First-principles data

| formula | space group | system | theory | remark | surface energy σ [J m-2] |
|---|---|---|---|---|---|
| Sr8Ag(001) surface | I4/mmm, #139 | 4.4 Å film | DFT (r2SCAN) | - | 0.37 |
| CsHg2GaSe4 | I222 | (001) surface, 13.7 Å film | DFT (PBEsol) | - | 0.13 |
| Mo2CoNi2Si4 | P-3m1 | (10-10) surface, 6.5 Å film | HSEsol | doubtful: it includes the strain energy of another functional's geometry | 2.14 |
| MgAu4CuAl2 | R-3m | (10-10) surface, 3.9 Å film | PET-OMAD-S (machine-learned potential) | - | 1.13 |
| Ba5Sr2 | R-3m | (11-20) surface, 3.4 Å film | DFT (r2SCAN) | - | 0.38 |
| LaRhP(110) surface | I4_1md, #109 | 7.2 Å film | DFT (PBEsol) | - | 1.25 |
| Ti2Ag | I4/mmm | (101) surface, 11.3 Å film | DFT (LDA) | doubtful: it includes the strain energy of another functional's geometry | 2.32 |
| ZrCoGe(001) surface | P4/nmm, #129 | 12.8 Å film | DFT (r2SCAN) | doubtful: it includes the strain energy of another functional's geometry | 1.44 |
| Hf2TiNi(110) surface | P4/mmm, #123 | 8.8 Å film | r2SCAN+rVV10 | - | 2.02 |
| CrMoAs2(010) surface | Pmc2_1, #26 | 12.5 Å film | DFT (r2SCAN) | - | 2.30 |
| CoCrP2 | P21/m | (001) surface, 5.8 Å film | DFT (PBEsol) | - | 2.22 |
| L21 TiCo2Al(110) surface | - | 8.1 Å film | DFT (PBEsol) | - | 2.39 |
| BaGaAl(11-20) surface | P-6m2, #187 | 17.7 Å film | r2SCAN+D3(BJ)-ATM | - | 0.98 |
| Zr2NiCu(010) surface | P2_1/m, #11 | 4.1 Å film | PET-OMat-S (machine-learned potential) | - | 1.67 |
| uranium trialuminide(111) surface | Pm-3m, #221 | 4.9 Å film | PBEsol+SOC | not the ground state | 1.66 |
| RuCu(11-20) surface | P-6m2, #187 | 7.8 Å film | SOGGA | doubtful: it includes the strain energy of another functional's geometry | 2.56 |
| Y4RuCu3(110) surface | P4/mmm, #123 | 7.2 Å film | BEEF-vdW | doubtful: it includes the strain energy of another functional's geometry | 1.23 |
| FrCdP | P4/nmm | (100) surface, 15.7 Å film | PET-MAD-S 1.6+D3(BJ) (machine-learned potential) | - | 0.48 |
| SrIr2Si2(100) surface | I4/mmm, #139 | 4.1 Å film | hybrid DFT (HSE06) | doubtful: it includes the strain energy of another functional's geometry | 1.79 |
| ZnTiO3 | P-1 | (010) surface, 9.7 Å film | DFT (r2SCAN) | - | 0.65 |
| TiV2(10-10) surface | P6_3/mmc, #194 | 8.7 Å film | hybrid DFT (HSE06) | doubtful: it includes the strain energy of another functional's geometry | 1.98 |
| Cs5AuAs2(11-20) surface | R-3m, #166 | 15.3 Å film | DFT (r2SCAN) | - | 0.29 |
| BaLa2Co(11-20) surface | R3m, #160 | 4.1 Å film | HSEsol | doubtful: it includes the strain energy of another functional's geometry | 0.49 |
| Ti3TaSn2(10-10) surface | P-3m1, #164 | 16.1 Å film | SevenNet-l3i5 (machine-learned potential) | - | 1.33 |